First-principles data

FrKF2 [R-3m] was studied in r²SCAN+D3(BJ), where its static εr equals 7.6.